DFT-PBE predicts that CsTlPb2F6 (space group #146) has an effective mass of electrons of 0.85 m0.
GFN1-xTB (tight binding) gives SnGeC6 (space group P-42m) an effective mass of electrons of 0.39 m0.
optB88-vdW predicts that ordered Sn0.5Si0.5O2 (space group #113) (on the lattice of SnGeO4) has an effective mass of electrons of 0.23 m0.
PBE+D3(BJ) predicts that GeSiN2 (space group P3m1) has an effective mass of electrons of 0.51 m0.